Computed values

Calculations on Sn on Mo's site in Mo3Al (Pm-3n) (rich limits set by the pure elements or spontaneous vacancies, ignoring other compounds) with RPBE on r2SCAN geometries (remark: not checked against measurements) yield a dissolution energy of Sn from bulk Sn (Mo-rich) of 2.20 eV and a dissolution energy of Sn from bulk Sn (Al-rich) of 1.89 eV.

With r²SCAN, we obtain for a-SiOₓ, x = 1.5, with a single Ni interstitial (charge -1, Fermi level at mid-gap, mean over cells' lowest sites) (remark: not checked against measurements; the glass is a bond-switching model) a solution energy referenced to bulk Ni of 2.40 eV and an insertion energy relative to an isolated Ni atom of -2.19 eV.

With PBEsol on r2SCAN geometries, we obtain for a Nb interstitial defect in TiAlN2 (I41/amd, No. 141) (an ordered alloy) (remark: not checked against measurements; it pushes an atom of Al off its site) a solution energy of Nb relative to bulk Nb of 8.35 eV.

Calculations on C at a vacancy trap on the V sublattice of VSi2 (P6222, No. 180) (C next to 4 Si and 1 V, including the vacancy's formation, C taken from CH4 with release of H2, removed V referred to the pure element) with r²SCAN (remark: not checked against measurements) yield a solution energy without ZPE correction of 6.47 eV and a heat of solution with zero-point correction of 5.91 eV.